DFT results

| Formula | Symmetry | Functional | Computed band gap [eV] |
|---|---|---|---|
| tetragonal Pb2TiNbO6 | P4/mmm | r²SCAN+rVV10 | 0.00 |
| orthorhombic Ta2TiFe3Co3Si3 | Imm2 | DFT-r2SCAN | 0.00 |